Simulation summary

DFT-PBE predicts that PbCdS$_2$ (P3m1, #156) (at p = 2 GPa) has a mean electron mass of 0.40 electron masses.

DFT-r2SCAN gives Ti4NbN5 (C2/m) (+1% biaxial strain in the (010) plane) a longest distance from Ti to its first shell of neighbours of 2.165 Å and a strain normal to the (010) plane of -0.689 %.

PW91 gives lanarkite (Pb$_2$SO$_5$) ((001) plane strained biaxially by +2%) an energy relative to the unstrained cell of 2.449 meV/atom and a mean in-plane stress, positive in tension of 1.311 GPa.

PET-OMAD-S (machine-learned potential) predicts that Li$_2$SnMoO$_6$ (R$\bar{3}$, #148) (-4.5% biaxial strain in (0001), no Poisson relaxation) (remark: without LO-TO splitting) has a top optical phonon of 883 cm⁻¹.

PW91 predicts that rutile TiO$_2$ (P4$_2$/mnm, #136) has a lowest optical phonon at the zone centre (negative if imaginary) of -80.63 cm⁻¹.

DFT-PBEsol predicts that Ag6AsPS6 (R3) (-1.2% uniaxial strain along [0001]) has a calculated band gap of 1.0 eV.

PBE+D3(BJ) gives beta-Sb$_2$Te$_3$ (C2/m, #12) a lattice constant a of 15.15 Å, a lattice constant b of 4.242 Å, a lattice constant c of 9.629 Å, a density of 6.745 g/cm³, a mean distance to the nearest neighbour of 2.895 Å and a β of the conventional cell of 94.64 °. Experimentally, Sb2Te3 (tetradymite, R-3m) has a density of 6.44 g/cm³.

DFT-HSE06 predicts that NaBiSn$_2$O$_6$ (P4mm, #99) has a calculated band gap of 2.7 eV.